Q: What does GGA-PBEsol give for PdNiGeSi [Pmn21]?
A: The lowest optical phonon at the zone centre (negative if imaginary) is 100.3 cm⁻¹, the electron-phonon coupling constant λ is 0.276 and the electrons' mean free path at 300 K is 10.65 nm.